crystal & space group & theory & remark & formation energy from the elements [eV/atom] & measured \\
\hline
monoclinic Pb$_{3}$Si$_{5}$ & Cm & LDA & doubtful: it includes the strain energy of another functional's geometry & 0.34 & - \\
orthorhombic W$_{2}$IrNi & Pmm2 & SevenNet-l3i5 (machine-learned potential) & - & -0.14 & - \\
Mg3BeSeTe3 & Pmm2 & PBEsol & - & -0.77 & - \\
rhombohedral Lu$_{2}$RhNi$_{3}$ & R$\bar{3}$m & PET-OMat-S (machine-learned potential) & - & -0.60 & - \\
monoclinic NbSe$_{2}$Cl$_{2}$ & C2/m & HSE06+D3(BJ) & - & -1.07 & - \\
cubic LaNi$_{4}$Cu & F$\bar{4}$3m & PBEsol & - & -0.15 & LaNi4Cu (P6/mmm): formation enthalpy = -34.2 kcal/mol (298 K, aluminum solution calorimetry) \\
TaMoW2 & Fm-3m & SevenNet-0 (machine-learned potential) & - & -0.17 & - \\
cubic Zr$_{3}$VRu$_{4}$ & Im$\bar{3}$m & HSE06 & - & -0.76 & - \\
tetragonal ZrZnGa$_{2}$ & P4/mmm & PET-OMat-S (machine-learned potential) & - & -0.49 & - \\
tetragonal CdSn$_{3}$Se$_{4}$ & P4/mmm & TM & doubtful: it includes the strain energy of another functional's geometry & -0.45 & - \\
trigonal In$_{5}$AlP$_{5}$As & P3m1 & r2SCAN & - & -0.42 & - \\
monoclinic Cu$_{2}$CdSiSe$_{2}$Te$_{2}$ & C2 & PBEsol & - & -0.24 & - \\